Crystal & Symmetry & Method & Formation energy per atom [eV/atom] \\
\hline
Ta$_4$AlC$_3$ & P6$_3$/mmc & revTPSS & -0.66 \\